We ran PBEsol on r²SCAN geometries on vacancy-assisted Ru migration in ZrN (zirconium mononitride) in Fm-3m (at a Zr lattice site with a paired Zr vacancy, rich limits bounded by the pure elements or by spontaneously forming vacancies, no competing compounds included) (remark: the same calculation in r2SCAN missed its lab check; a lower path may be missing; diffusion in real samples may be far faster) and found that its Q with thermal equilibrium vacancies (Zr-rich limit) is 5.57 eV and its Q with thermal equilibrium vacancies (N-rich limit) is 2.60 eV.

When vacancy-assisted Ga migration in NiAl (nickel monoaluminide) in Pm-3m (at a Ni lattice site with a paired Ni vacancy, rich limits bounded by the pure elements or by spontaneously forming vacancies, no competing compounds included) is calculated with DFT-r2SCAN (remark: this method missed its lab check; an upper bound; diffusion in real samples may be far faster), the Q with thermal equilibrium vacancies (Ni-rich limit) is 3.85 eV and the Q with thermal equilibrium vacancies (Al-rich limit) is 2.80 eV.

We ran PBEsol on r²SCAN geometries on vacancy-assisted Co migration in VN (vanadium mononitride) in P-6m2 (at a V lattice site with a paired V vacancy, rich limits bounded by the pure elements or by spontaneously forming vacancies, no competing compounds included) (remark: the same calculation in r2SCAN missed its lab check; diffusion in real samples may be far faster) and found that its Q with thermal equilibrium vacancies (V-rich limit) is 6.93 eV and its Q with thermal equilibrium vacancies (N-rich limit) is 4.17 eV.

We ran PBEsol on r²SCAN geometries on Au migration by the vacancy mechanism in TaC in Fm-3m (on C's site, paired with a vacancy of C, rich limits set by the pure elements or spontaneous vacancies, ignoring other compounds) (remark: the same calculation in r2SCAN missed its lab check; diffusion in real samples may be far faster) and found that its Q with thermal equilibrium vacancies (Ta-rich limit) is 3.40 eV and its Q with thermal equilibrium vacancies (C-rich limit) is 3.83 eV.

We ran RPBE on r²SCAN geometries on Co migration by the vacancy mechanism in RuAl in Pm-3m (on Ru's site, paired with a vacancy of Ru, rich limits set by the pure elements or spontaneous vacancies, ignoring other compounds) (remark: the same calculation in r2SCAN missed its lab check; an upper bound; diffusion in real samples may be far faster) and found that its Q with thermal equilibrium vacancies (Ru-rich limit) is 3.67 eV and its Q with thermal equilibrium vacancies (Al-rich limit) is 2.41 eV.

We ran optB86b-vdW on r²SCAN geometries on vacancy-assisted Ag migration in Rh (metallic rhodium) in Fm-3m (Rh-site substitutional–vacancy pair, vacancy also on the Rh site) (remark: the same calculation in r2SCAN missed its lab check on differences between solutes) and found that its activation energy of diffusion with equilibrium vacancies is 3.70 eV and its extrinsic diffusion activation energy (fixed vacancy concentration) is 1.66 eV.

We ran PBEsol on r²SCAN geometries on vacancy-assisted Sn migration in CoSi2 (cobalt disilicide) in Fm-3m (at a Si lattice site with a paired Si vacancy, rich limits bounded by the pure elements or by spontaneously forming vacancies, no competing compounds included) (remark: the same calculation in r2SCAN missed its lab check; a structure wasn't relaxed in its final electronic state; diffusion in real samples may be far faster) and found that its Q with thermal equilibrium vacancies (Co-rich limit) is 2.73 eV and its Q with thermal equilibrium vacancies (Si-rich limit) is 3.60 eV.

We ran optB86b-vdW on r²SCAN geometries on vacancy-assisted Au migration in TaSi2 (tantalum disilicide) in P6_222 (at a Ta lattice site with a paired Ta vacancy, rich limits bounded by the pure elements or by spontaneously forming vacancies, no competing compounds included) (remark: the same calculation in r2SCAN missed its lab check; an upper bound; diffusion in real samples may be far faster) and found that its Q with thermal equilibrium vacancies (Ta-rich limit) is 7.99 eV and its Q with thermal equilibrium vacancies (Si-rich limit) is 6.63 eV.

We ran DFT-r2SCAN on vacancy-assisted Ru migration in TiC (titanium monocarbide) in Fm-3m (at a C lattice site with a paired C vacancy, rich limits bounded by the pure elements or by spontaneously forming vacancies, no competing compounds included) (remark: this method missed its lab check; diffusion in real samples may be far faster) and found that its Q with thermal equilibrium vacancies (Ti-rich limit) is 1.91 eV and its Q with thermal equilibrium vacancies (C-rich limit) is 2.71 eV.

We ran RPBE on r²SCAN geometries on vacancy-assisted Al migration in Mo (molybdenum) in Im-3m (Mo-site substitutional–vacancy pair, vacancy also on the Mo site) (remark: the same calculation in r2SCAN missed its lab check on differences between solutes) and found that its activation energy of diffusion with equilibrium vacancies is 4.04 eV and its extrinsic diffusion activation energy (fixed vacancy concentration) is 1.25 eV.

When Sn migration by the vacancy mechanism in CuAl2 in I4/mcm (on Al's site, paired with a vacancy of Al, rich limits set by the pure elements or spontaneous vacancies, ignoring other compounds) is calculated with optB86b-vdW on r²SCAN geometries (remark: the same calculation in r2SCAN missed its lab check; an upper bound; diffusion in real samples may be far faster), the Q with thermal equilibrium vacancies (Cu-rich limit) is 1.63 eV and the Q with thermal equilibrium vacancies (Al-rich limit) is 1.86 eV.

When vacancy-assisted Mg migration in TiAl3 (titanium trialuminide) in I4/mmm (at an Al lattice site with a paired Al vacancy, rich limits bounded by the pure elements or by spontaneously forming vacancies, no competing compounds included) is calculated with DFT-r2SCAN (remark: this method missed its lab check; an upper bound; diffusion in real samples may be far faster), the Q with thermal equilibrium vacancies (Ti-rich limit) is 2.94 eV and the Q with thermal equilibrium vacancies (Al-rich limit) is 3.52 eV.

When vacancy-assisted Ag migration in TiN (titanium mononitride) in Fm-3m (at a Ti lattice site with a paired Ti vacancy, rich limits bounded by the pure elements or by spontaneously forming vacancies, no competing compounds included) is calculated with RPBE on r²SCAN geometries (remark: the same calculation in r2SCAN missed its lab check; diffusion in real samples may be far faster), the Q with thermal equilibrium vacancies (Ti-rich limit) is 4.78 eV and the Q with thermal equilibrium vacancies (N-rich limit) is 3.02 eV.

We ran DFT-r2SCAN on vacancy-assisted Mo migration in NiSi (nickel monosilicide) in Pnma (at a Ni lattice site with a paired Ni vacancy, cell axes ordered b < a < c, rich limits bounded by the pure elements or by spontaneously forming vacancies, no competing compounds included) (remark: this method missed its lab check; diffusion in real samples may be far faster) and found that its Q with thermal equilibrium vacancies (Ni-rich limit) is 3.97 eV and its Q with thermal equilibrium vacancies (Si-rich limit) is 3.02 eV.

When vacancy-assisted Co migration in Ir (iridium) in Fm-3m (Ir-site substitutional–vacancy pair, vacancy also on the Ir site) is calculated with DFT-r2SCAN (remark: this method missed its lab check on differences between solutes), the activation energy of diffusion with equilibrium vacancies is 4.05 eV and the extrinsic diffusion activation energy (fixed vacancy concentration) is 2.39 eV.

When vacancy-assisted Mn migration in HfN (hafnium mononitride) in Fm-3m (at a Hf lattice site with a paired Hf vacancy, rich limits bounded by the pure elements or by spontaneously forming vacancies, no competing compounds included) is calculated with RPBE on r²SCAN geometries (remark: the same calculation in r2SCAN missed its lab check; diffusion in real samples may be far faster), the Q with thermal equilibrium vacancies (Hf-rich limit) is 3.92 eV and the Q with thermal equilibrium vacancies (N-rich limit) is 3.15 eV.

When vacancy-assisted Rh migration in Al3Sc (scandium trialuminide) in Pm-3m (at an Al lattice site with a paired Al vacancy, rich limits bounded by the pure elements or by spontaneously forming vacancies, no competing compounds included) is calculated with RPBE on r²SCAN geometries (remark: the same calculation in r2SCAN missed its lab check; diffusion in real samples may be far faster), the Q with thermal equilibrium vacancies (Al-rich limit) is 2.91 eV and the Q with thermal equilibrium vacancies (Sc-rich limit) is 2.33 eV.

We ran RPBE on r²SCAN geometries on vacancy-assisted Ni migration in Ta2C (tantalum hemicarbide) in P-3m1 (at a Ta lattice site with a paired Ta vacancy, rich limits bounded by the pure elements or by spontaneously forming vacancies, no competing compounds included) (remark: the same calculation in r2SCAN missed its lab check; diffusion in real samples may be far faster) and found that its Q with thermal equilibrium vacancies (Ta-rich limit) is 7.51 eV and its Q with thermal equilibrium vacancies (C-rich limit) is 6.52 eV.

We ran optB86b-vdW on r²SCAN geometries on vacancy-assisted Cu migration in Ti5Si3 (pentatitanium trisilicide) in P6_3/mcm (at a Ti lattice site with a paired Ti vacancy, rich limits bounded by the pure elements or by spontaneously forming vacancies, no competing compounds included) (remark: the same calculation in r2SCAN missed its lab check; diffusion in real samples may be far faster) and found that its Q with thermal equilibrium vacancies (Ti-rich limit) is 5.07 eV and its Q with thermal equilibrium vacancies (Si-rich limit) is 3.83 eV.